Al₃Ru₄Mo [P4/mmm] by LAK → energy of formation -0.68 eV per atom